formic acid (CH2O2) (Pna21) by r²SCAN+rVV10 → calculated minimum direct energy gap 5.68 eV